MACE-MPA-0 (machine-learned potential) gives a neutral Al-site vacancy (next to 10 Al and 2 Ni) in NiAl3 (Pmmm, #47) (32-atom cell, Ni-rich) (remark: doubtful: it relaxed to a cell whose proportions differ from the given one's by over 8%) a defect formation energy of -0.1 eV.

r²SCAN predicts that an As atom occupying a Si lattice site (site 3 of 5) in W3Mo2Si10 (I4/mmm, #139) (10% As) has a lattice constant a of 3.220 Å, a lattice constant c of 39.43 Å, a mean distance from the doped site to its 10 nearest neighbours of 2.687 Å and a change in volume per atom of 1.736 %.

rev-vdW-DF2 gives the (100) surface of CaPd2In7 (I4/mmm) (4.6 Å film) a density of states within about 0.2 eV of the Fermi level of 0.717 states/eV per atom.

MACE-MPA-0 (machine-learned potential) gives SrCa2Pd2(1 0 0) surface (P4/mbm, #127) (7.9 Å film) a surface energy of 0.4 J/m2.